Task: estimate the ωB97M-V//ωB97X-D3(BJ) result for the gas-phase reaction CrO₂Cl₂⁻ → CrO₂Cl⁻ + Cl (remark: not checked against measurements; unsure, as CCSD(T) disagrees; the double hybrid and the other functionals disagree).
Answer: dissociation energy at 0 K 3.32 eV

Q: What does HSE06 + Boltzmann transport with a constant relaxation time give for La₇Rh₃ (P6₃mc) (r2SCAN structure) (remark: the same calculation in r2SCAN missed its lab check on Hall coefficients for a constant mean free path)?
A: The ordinary weak-field Hall coefficient at 295 K (negative if electron-like) (field along a) is 5.49 ×10⁻¹⁰ m³/C, the ordinary weak-field Hall coefficient at 295 K (negative if electron-like) (field along c) is 16.7 ×10⁻¹⁰ m³/C and the ordinary weak-field Hall coefficient at 295 K (negative if electron-like) (averaged over directions) is 9.23 ×10⁻¹⁰ m³/C.

Q: What does HSE06 on r2SCAN geometries give for Sc_Al at the (112̄0) prismatic stacking fault in AlN (aluminum nitride) (P6₃mc) (with a shift of 1/2[1-101], charge 0) (remark: not checked against measurements)?
A: The segregation energy (on the site nearest the fault plane, negative if bound) is -0.248 eV.

Task: estimate the harmonic transition-state theory on rev-vdW-DF2 result for the surface step Si₃H₈* + Br* ⟶ SiH₃SiH₂SiH₂* + HBr* on Mo₃Si(110) terminated by Si (remark: this method missed its lab check on barriers).
Answer: log10 of the forward rate constant in s⁻¹ (200 °C, per site at unit coverages) 2.0, log10 of the forward rate constant in s⁻¹ (300 °C, per site at unit coverages) 3.7 and log10 of the forward rate constant in s⁻¹ (400 °C, per site at unit coverages) 5.0

Task: estimate the r2SCAN+rVV10 result for the reaction C5H9O2* → C5H9O* + O* at a full inhibitor layer of pivalic acid (bound by tBuCOOH → C5H9O2* + ½ H2; 3.8 per nm²) on bare Ru(0001) (1.57 nm² cell) (remark: this method missed its lab check on layers' densities and losses).
Answer: activation barrier 0.92 eV

Task: estimate the r2SCAN with HSE06 band edges result for Si_Ba in tetragonal perovskite barium titanium oxide (with the pure elements as reservoirs) (remark: the perfect host is probably unstable at 0 K; not checked against measurements).
Answer: formation energy with Fermi level in mid gap 2.10 eV and most stable charge with Fermi level in mid gap 2 e

Task: estimate the transition-state theory on HSE06-D3(BJ)//r2SCAN+rVV10 result for the reaction RuCp2 → C10H9Ru* + H* (by C-H scission, and then H2O leaves to the gas, taking the surface's OH with it; RuCp2 = bis(cyclopentadienyl)ruthenium) on Cu₂O(100) with bridging OH at an areal density of 5.6/nm², standing in for copper's native oxide (1.43 nm² cell, gas at 10 Pa) (remark: r2SCAN+rVV10 missed its lab check on sticking probabilities; a lower path may exist; an upper limit).
Answer: log10 of the net rate per site in s⁻¹, ignoring competing reactions (150 °C) -7.4, log10 of the net rate per site in s⁻¹, ignoring competing reactions (250 °C) -6.0, log10 of the net rate per site in s⁻¹, ignoring competing reactions (350 °C) -4.9 and log10 of the net rate per site in s⁻¹, ignoring competing reactions (450 °C) -4.1

Task: estimate the r2SCAN+rVV10 result for polar orthorhombic (Pca21) HfO₂ with Ti on 12.5% of the cation sites ((001) film at 0% biaxial strain, one quasi-random Hf28Ti4O64 cell, single domain, axis 1 the long one and 3 along the polarization as counted from fluorite) (remark: not checked against measurements).
Answer: piezoelectric constant d33,f of a clamped film (along its normal) -5.01 pm/V

Task: estimate the PBEsol (partly with r2SCAN force constants) + T-matrix and Boltzmann transport result for Ptᵢ in Si (silicon) (neutral, 1e20 defects/cm³) (remark: the same calculation in r2SCAN missed its lab check; from a small supercell, whose images affect the defect strongly; rough, as an atom is too loosely held to be harmonic; rough, as it relaxed to another structure than r2SCAN's; that move may be an artifact of one k-point; rough, as its distortion may be an artifact of one k-point).
Answer: mean phonon-defect scattering rate from the force-constant change alone (1 THz) 0.051 ns⁻¹, mean phonon-defect scattering rate from the force-constant change alone (1.5 THz) 0.30 ns⁻¹, mean phonon-defect scattering rate from the force-constant change alone (2 THz) 1.2 ns⁻¹, mean phonon-defect scattering rate from the force-constant change alone (3 THz) 60 ns⁻¹, mean phonon-defect scattering rate from the force-constant change alone (4 THz) 110 ns⁻¹ and mean phonon-defect scattering rate from the force-constant change alone (6 THz) 130 ns⁻¹

Q: What does rev-vdW-DF2 give for SiI2 adsorbed on Si-terminated NbSi2(10-12) (remark: this method missed its lab check; the surface itself rearranges; some starts fell apart, so it may be short-lived)?
A: The adsorption energy (negative if bound) is -2.43 eV and the formation energy (against HI(g), SiH4(g) and H2(g)) is -2.51 eV.

Task: estimate the a collision-limit estimate on r2SCAN-D4//PBE0-D3(BJ) result for the gas-phase reaction ZnMe2(NHMe2) → ZnMe2 + HNMe2 (remark: not checked against measurements).
Answer: log10 of an upper bound on the high-pressure rate constant in s⁻¹ (200 °C) 12.6

Task: estimate the HSE06 on r2SCAN geometries result for an O atom (bonded to 3 In and 1 Ga at 1.90 to 2.23 Å) in amorphous phase of InGaZnO₄ (3 K/ps quench) (defect-free, quenched sample 1) (remark: such values missed their lab check; a learned potential made the glass; the sign means little, as η is near 1).
Answer: quadrupole coupling C_Q of ¹⁷O -3.11 MHz

Q: What does B2GP-PLYP-D3(BJ)//ωB97X-D3(BJ) give for gaseous GaEt3 (name: triethylgallium (TEGa)) (remark: not checked against measurements; the ion is at best metastable)?
A: The adiabatic electron affinity is -0.08 eV and the anion vertical detachment energy is 0.67 eV.

Q: What does HSE06 ΔSCF on r2SCAN geometries give for Os_Ge in Ge (germanium) (at the measured lattice, charge 0, atom: Ge with 1 Os at 2.38 Å and 3 Ge at 2.47 Å, 2.4 Å from the defect) (remark: such values missed their lab check; one k-point can split like atoms by about 0.3 eV)?
A: The core-level Ge 2p binding-energy shift (relative to the perfect crystal) is -0.28 eV.

Task: estimate the r2SCAN result for an In atom (bonded to 5 O; 2.63 Å from the defect) at an O vacancy (charge +2; the missing O was bonded to 4 In; nearest metals In at 2.4 Å, In at 2.6 Å, In at 2.6 Å, In at 2.7 Å and Ga at 3.8 Å) in amorphous indium gallium zinc oxide with an atomic ratio of In:Ga:Zn = 3:2:1 (remark: not checked against measurements; a learned potential made the glass; without the cell's charged background, about 0.2 eV higher per unit of positive charge; with the core hole its sign may differ).
Answer: initial-state In 1s binding-energy shift (relative to its element's mean in the defect-free film) 0.32 eV and initial-state In 1s binding-energy shift (relative to the same atom without the defect) 0.35 eV

Task: estimate the ωB97M-V//ωB97X-D3(BJ) result for the product complex of the gas-phase reaction HfI4 + Si(OCH3)(OSiH3)3 → Hf(OSi(OSiH3)3)I3 + CH3I (singlet; second reactant: a molecular model of a methoxy group; surface modeled: silica) (remark: not checked against measurements).
Answer: enthalpy at 298 K relative to the separated reactants -119.0 kJ/mol